Computed values

r2SCAN+rVV10 gives an O dangling bond (backed by one Al) with added H near the interface of amorphous Al2O3 on monolayer MoS2 (0.3 Å deep in a-Al2O3, measured from interface 2) (remark: one site in one model; includes a wider rearrangement of the stack; a lower structure may be missing; a form with H as a separate proton is probably lower; not checked against measurements) a binding energy (positive if bound) relative to interstitial H 6.5 Å into the amorphous Al2O3 (Fermi level at the VBM of monolayer MoS2) of -0.38 eV.